Computed values

Q: What does r2SCAN ΔSCF on r2SCAN+rVV10 geometries give for a C atom (bonded to 2 H, O and C) of intact adsorbed EtOH on bare amorphous HfO2 (coverage 0.84 per nm²) (remark: not checked against measurements; one small patch, and a learned potential made the glass; at best metastable, as a reacted form is lower)?
A: The ΔBE C 1s vs. C bonded to 2 H, O and C in EtOH(g) is -0.39 eV, the initial-state part of the C 1s shift (relative to C bonded to 2 H, O and C in gaseous EtOH) is 0.99 eV and the final-state (screening) part of the C 1s shift (relative to C bonded to 2 H, O and C in gaseous EtOH) is -1.38 eV.

Task: estimate the PBEsol result for the band of the antisymmetric C-H stretch of CH3 bonded to Ga (4 modes per cell) at the reacting site after the step O-SiMe3* + GaMe3 → O-GaMe2* + SiMe4 (earlier: SiMe3(NMe2) binds at O-H and loses NMe2 as HNMe2) on α-cristobalite SiO2(101) with 4.9 single silanols per nm² (1.6 nm² cell) (remark: not checked against measurements; the product may have lower forms; rough, from few k-points).
Answer: infrared intensity per cell, sum of the two in-plane polarizations 15 km/mol